DFT results

Crystal  Symmetry  System  Functional  Result
Sr2ZnNBi  P21/m, monoclinic  (010) surface plane, d_slab = 4.2 Å  r²SCAN  surface energy 0.6 J/m2
HfTiInN  P-3m1  -  HSE12  density of states within about 0.2 eV of the Fermi level 0.287 states/eV per atom
Mn2CoNi  C2/m  -  PBEsol  formation energy 0.0 eV/atom
Na2SnBr4  Cmmm  Tl substituting for Sn, 1 in 4  r²SCAN+rVV10  calculated widest gap near the Fermi level 2.165 eV; calculated gap between filled and empty levels 0.087 eV